InGaZnO4 (amorphous, quench rate = 3 K/ps), O atom (neighbours Ga at 1.82 Å (which has 4 O), Ga at 1.83 Å (4 O), Zn at 2.00 Å (4 O)), defect-free, quenched sample 7 by r²SCAN ΔSCF (remark: not checked against measurements; a learned potential made the glass) → O 1s XPS binding energy shift vs. the mean over O atoms in the defect-free film 0.51 eV
gaseous Hf(hmds)2Cl2, from the crystal with space group P212121, 4 formula units per primitive cell, hypothetical packing copied from the Ti analogue by rev-vdW-DF2 → net dipole moment 2.74 D, average Hf–Cl bond length 2.350 Å, average Hf–N bond length 2.028 Å
gaseous (1,5-cyclooctadiene)(ethylcyclopentadienyl)iridium (Ir(EtCp)(cod)), C atom (bonded to H, 2 C and Ir; C-C 1.43 Å, C-Ir 2.24 Å; one of 2 alike), isolated molecule by r²SCAN on r²SCAN+rVV10 geometries → net Bader charge of the carbon atom in the ground state -0.18 e, Bader charge on C in the core-hole state, including the charge of the hole -1.22 e, spread of initial-state C 1s binding-energy shifts over like sites (maximum minus minimum) 0.09 eV
stepped Mo(110) surface with a single W adatom at a close-packed step by r²SCAN+rVV10 (remark: this method missed its lab check on metal adatoms; the slab's magnetism may be an artefact) → E_ads at the step foot (vs. free atom, negative = bound) -7.143 eV